DFT-LDA predicts that PNS (space group I2_12_12_1, #24) (remark: without LO-TO splitting) has a highest zone-center phonon of 1117 cm⁻¹.
HSE gives LiAu2ZnAl (space group P3m1) a volume of 17.1 Å³ per atom.
r2SCAN+rVV10 gives Co3Ir3Ni2Si4 (space group I-42m, #121) a volume of 13.0 Å³ per atom.
GGA-PBEsol gives Ti3RuPd4 (space group P4/mmm) a formation energy of -0.65 eV per atom.
HSE predicts that Ca2AuCu (space group Amm2, #38) has a theoretical band gap of 0.00 eV.
rVV10 predicts that HfNI (space group P4/nmm) (on the lattice of ThNI) (remark: without LO-TO splitting) has a highest zone-center phonon of 512 cm⁻¹.
HSE gives MnGaO3 (space group P6_3/mmc, #194) (on the lattice of NiGaO3) (remark: doubtful: the run may have ended in a false, metastable or unconverged electronic or spin state) a theoretical band gap of 0.00 eV.
DSH gives Cd2MnCl6 (space group P-31m) a magnetic moment of 0.56 μB per atom.